Within r2SCAN+rVV10, Lu(OH)2Cl (P21/m) is found to have an electrons per atom (filled shells, H 1s) of 0.3, a band centre from the valence band top (filled shells, H 1s) of -5.72 eV, an electrons per atom (filled shells, Cl 3p) of 5.5 and a band centre from the valence band top (filled shells, Cl 3p) of -1.48 eV.